Al2GaInO6 in C2/m | r2SCAN+rVV10 | shear modulus 75 GPa | Young's modulus 194 GPa